{"formula": "zinc-blende GeSi", "sg": "F-43m", "case": "Sn on Si's site, ordered model, neutral, 1e20 defects/cm³", "xc": "r²SCAN + T-matrix and Boltzmann transport", "remark": "this method missed its lab check; the real, disordered material conducts heat much less well", "mean phonon-defect scattering rate from the force-constant change alone (0.5 THz) [ns⁻¹]": 0.0011, "mean phonon-defect scattering rate from the force-constant change alone (1 THz) [ns⁻¹]": 0.018, "mean phonon-defect scattering rate from the force-constant change alone (1.5 THz) [ns⁻¹]": 0.12, "mean phonon-defect scattering rate from the force-constant change alone (2 THz) [ns⁻¹]": 0.75, "mean phonon-defect scattering rate from the force-constant change alone (3 THz) [ns⁻¹]": 28, "mean phonon-defect scattering rate from the force-constant change alone (4 THz) [ns⁻¹]": 15}
{"formula": "monoclinic (P21/c) ZrO2 with Ba on 6.25% of the cation sites and compensating vacancies on 3.12% of the O sites", "case": "clamped to the polar phase's (111) plane at -2% biaxial strain, in its own lowest orientation, one quasi-random Zr30Ba2O62 cell", "xc": "DFT-PBEsol", "remark": "not checked against measurements", "mean static permittivity (at fixed strain)": 22.3, "static permittivity normal to the film (at fixed strain, with its long axis at about 55° to the film's normal, its twofold axis at about 55° to the film's normal and the normal within its acute angle)": 22.4, "mean optical permittivity": 5.28, "lowest principal static permittivity (at fixed strain)": 17.6, "middle principal static permittivity (at fixed strain)": 22.9, "highest principal static permittivity (at fixed strain)": 26.3}
{"formula": "indium gallium oxide (amorphous, 1 In per 1 Ga)", "case": "O atom (bonded to 2 In and 1 Ga; 2.89 Å from the defect) at interstitial H (charge -1; as H on metal; nearest metals In at 1.7 Å, In at 2.0 Å, Ga at 3.2 Å, Ga at 3.5 Å and In at 3.5 Å)", "xc": "LAK on r²SCAN geometries", "remark": "such values missed their lab check; a learned potential made the glass; usually not the lowest form at this charge; includes a lasting rearrangement of the glass", "quadrupole coupling C_Q of ¹⁷O [MHz]": 2.91}
{"formula": "amorphous SiO2 with 4.1 OH per nm²", "case": "(benzene)(1,3-cyclohexadiene)ruthenium adsorbed on a full inhibitor layer of acetic acid (bound by AcOH + OH* → C2H3O2* + H2O; 3.4 per nm²), less one molecule per cell,, 1.45 nm² cell, gas at 10 Pa", "xc": "transition-state theory on HSE06-D3(BJ)//r²SCAN+rVV10", "remark": "not checked against measurements; one patch of a glass that a learned potential made; the slab has a lower form; with estimated vibrations", "log10 of the equilibrium fractional coverage by the intact molecule, ignoring reactions (250 °C)": -7.1}
{"formula": "Ti5Si3", "sg": "P6_3/mcm, #193", "case": "Na_i migration", "xc": "RPBE on r²SCAN geometries", "remark": "not checked against measurements", "migration barrier (along [001]) [eV]": 0.69, "upper bound on the migration barrier (in all three dimensions) [eV]": 3.94, "solution energy at the highest saddle (against bulk Na) [eV]": 4.40}
{"formula": "the reaction Co(Me-amd)* → Co(CH3NC(CH3)NCH2)* + H* on Al/Co-terminated CoAl(110)", "case": "Me-amd: N,N'-dimethylacetamidinate", "xc": "optB88-vdW//rev-vdW-DF2", "remark": "this method puts whole depositions too far uphill; the program warned about an electronic state", "reaction energy (each species adsorbed separately) [eV]": -0.58}
{"formula": "gas-phase reaction Si(OEt)4 + HF → SiF(OEt)3 + EtOH", "xc": "transition-state theory on CCSD(T)//PBE0-D3(BJ)", "remark": "not checked against measurements; the barrier from the reactants' complex may be much higher", "log10 of the rate per molecule in s⁻¹ under 100 Pa of the co-reactant (200 °C)": -4.1, "log10 of the rate per molecule in s⁻¹ under 100 Pa of the co-reactant (300 °C)": -3.0, "log10 of the rate per molecule in s⁻¹ under 100 Pa of the co-reactant (400 °C)": -2.2}
{"formula": "splitting of chemisorbed CH3 into adsorbed CH2 and a hydrogen adatom on Si-terminated NbSi2(10-12)", "xc": "rev-vdW-DF2", "remark": "the barrier may be too low, as DFT didn't follow the whole path", "C-H distance in the transition state (breaking bond) [Å]": 1.76, "magnitude of the transition state's imaginary frequency (rigid slab) [cm-1]": 666, "net Bader charge on the adsorbate in the transition state [e]": -1.20, "zero-point correction to the forward barrier [eV]": -0.14}